Simulation summary

crystal	space group	system	functional	remark	result	observed
TiTaCN	No. 160	O<sub>N</sub> defect, 14.3% O	MS2	doubtful: the average over energy may be far from the value at the Fermi level itself, and can even change the other way	density of states N(E) averaged over approximately E<sub>F</sub> ± 0.4 eV 0.333 states/eV per atom	-
TaHfS2Te2	-	Va_{Te}× in a sheet, 36-atom supercell	PBEsol	-	vertical distance between the top and bottom atoms 4.082 Å; average outward movement of the atoms coordinating the defect site 0.397 Å; largest displacement of a host atom 0.445 Å	-
(001)-oriented Ti<sub>2</sub>NbCN<sub>2</sub> surface	No. 71	13.7 Å film	PBE	-	density of states N(E) averaged over approximately E<sub>F</sub> ± 0.2 eV 0.430 states/eV per atom	-
HfSi<sub>5</sub>N<sub>8</sub>	No. 82	neutral v<sub>N</sub> defect (next to 3 Si), 28-atom cell, from the pure elements	r2SCAN	doubtful: it includes the strain energy of another functional's geometry	defect formation enthalpy ΔH<sub>f</sub> 5.3 eV	-
GeBi<sub>2</sub>Te<sub>4</sub>	No. 166	neutral v<sub>Te</sub> defect (3-fold site), 28-atom cell, from the pure elements	LDA	doubtful: it includes the strain energy of another functional's geometry	defect formation enthalpy ΔH<sub>f</sub> 1.7 eV	-
ordered CaTe<sub>0.5</sub>Se<sub>0.5</sub>	No. 123	S<sub>Se</sub> defect (site 1 of 3), 1 in 8	PBEsol	-	a-axis length 4.314 Å; c 24.25 Å; average of the 6 shortest interatomic distances from the doping site 2.972 Å; per-atom volume change ΔV/V<sub>0</sub> -0.606 %	-
WReO<sub>6</sub>	No. 123	Ta<sub>W</sub> defect, 1 in 4	PBEsol	doubtful	ΔE<sub>sub</sub> -1.3 eV	-
wurtzite InP	-	neutral v<sub>P</sub> defect, 36-atom cell, In-rich	PET-OMat-S+D3(BJ) (machine-learned potential)	-	defect formation enthalpy ΔH<sub>f</sub> 1.9 eV	-
alpha-SnO	No. 129	neutral v<sub>Sn</sub> defect, 32-atom cell	LDA	-	density of states N(E) averaged over approximately E<sub>F</sub> ± 0.4 eV 0.111 states/eV per atom	-
BAs	No. 156	2D sheet, 3 layers	rev-vdW-DF2	-	electron affinity χ 4.6 eV	-
HfZrSe<sub>2</sub>Te<sub>2</sub>	No. 164	Nb<sub>Hf</sub> defect, 1 in 4	rev-vdW-DF2	doubtful	density of states N(E) averaged over approximately E<sub>F</sub> ± 0.4 eV 0.332 states/eV per atom	-
(100)-oriented Mn<sub>2</sub>HgS<sub>3</sub> surface	No. 44	4.1 Å film	PET-OMat-S (machine-learned potential)	-	surface energy 0.3 J/m²	-
(010)-oriented NaLiY<sub>2</sub>Se<sub>4</sub> surface	No. 12	8.1 Å film	HSE06@PBE	-	ionisation energy 5.5 eV	-
(010)-oriented ordered Zr<sub>0.25</sub>Ti<sub>1.75</sub>N surface	No. 38	7.0 Å film	r2SCAN	-	theoretical energy band gap 0.0 eV	-
(110)-oriented RuIr surface	No. 123	9.5 Å film	r2SCAN	doubtful: it includes the strain energy of another functional's geometry	surface energy 3.3 J/m²	-
(010)-oriented HfCoNiSi<sub>2</sub> surface	No. 12	7.4 Å film	r2SCAN	-	density of states N(E) averaged over approximately E<sub>F</sub> ± 0.2 eV 0.920 states/eV per atom	-
(100)-oriented ordered InSe<sub>0.5</sub>S<sub>0.5</sub> surface	No. 31	4.1 Å film	PBE	-	mean distance to the closest neighbouring atom 2.553 Å; slab thickness between the outermost nuclei 3.184 Å; smallest interatomic separation 2.483 Å	-
Pb<sub>2</sub>HfTiO<sub>6</sub>	No. 99	Al<sub>Pb</sub> defect, 1 in 8	PBE	doubtful: the moment doesn't fit the electron count, so bands are partly filled on this k-mesh	total magnetization of the cell 0.703 Bohr magnetons; maximum spin magnetic moment on a single atom 0.107 Bohr magnetons	-
Cd2SnO4	Pbam	(010) surface, 14.9 Å film	PBEsol	-	mean distance to the closest neighbouring atom 2.112 Å; slab thickness between the outermost nuclei 13.63 Å; smallest interatomic separation 2.049 Å	-
TiN	No. 194	-	PBE	doubtful: it includes the strain energy of another functional's geometry	formation enthalpy -1.6 eV per atom	TiN (cubic, Fm-3m): formation enthalpy -338 kJ/mol (298 K)
(100)-oriented TaPtSi<sub>2</sub> surface	No. 31	3.5 Å film	PBEsol	-	density of states N(E) averaged over approximately E<sub>F</sub> ± 0.2 eV 0.852 states/eV per atom	-
PtPdSe<sub>2</sub>S<sub>2</sub>	No. 7	2D sheet, 2 layers	rev-vdW-DF2	doubtful: the result may have an error that comes from the set-up or the analysis	mean interlayer distance 7.894 Å	-
wurtzite InN	No. 186	neutral O<sub>i</sub> defect, 36-atom cell, N-rich	PBEsol	-	defect formation enthalpy ΔH<sub>f</sub> 0.8 eV	-
Hf<sub>3</sub>ZrCN<sub>3</sub>	No. 38	-	PBE	-	mean atomic volume 12 Å^3/atom	-
Ga<sub>2</sub>AlN<sub>3</sub>	No. 44	neutral Ga<sub>Al</sub> defect, 30-atom cell	PBEsol	-	average outward movement of the atoms coordinating the defect site 0.048 Å; largest displacement of a host atom 0.049 Å	-
(110)-oriented Sc<sub>2</sub>InAl<sub>2</sub>N<sub>5</sub> surface	No. 12	8.8 Å film	PBE	-	electron affinity χ 2.8 eV	-
Na<sub>2</sub>HgO<sub>2</sub>	No. 139	neutral Na<sub>Hg</sub> defect, 25-atom cell	PBE	-	average outward movement of the atoms coordinating the defect site 0.154 Å; largest displacement of a host atom 0.154 Å	-
(11-20)-oriented θ-TaN surface	-	10.2 Å film	PET-OMat-S (machine-learned potential)	-	surface energy 2.6 J/m²	-
(0001)-oriented Sc<sub>2</sub>O<sub>3</sub> surface	No. 167	7.1 Å film	PBEsol	-	mean distance to the closest neighbouring atom 2.021 Å; slab thickness between the outermost nuclei 4.594 Å; smallest interatomic separation 1.949 Å	-
marcasite-type CuSe<sub>2</sub>	-	-	PBE	-	density of states N(E) averaged over approximately E<sub>F</sub> ± 0.4 eV 0.458 states/eV per atom	-
Ir<sub>3</sub>Pd	No. 221	-	LDA	-	density of states N(E) averaged over approximately E<sub>F</sub> ± 0.4 eV 1.374 states/eV per atom; ΔH<sub>mix</sub> from the Fm-3m end members Pd and Ir 175.0 meV/atom	-
WMoSe3Te	P3m1	neutral Mo-on-Te antisite (next to 3 W), 36-atom cell	rev-vdW-DF2	doubtful: the moment doesn't fit the electron count, so bands are partly filled on this k-mesh	total magnetization of the cell 1.625 Bohr magnetons; maximum spin magnetic moment on a single atom 0.885 Bohr magnetons	-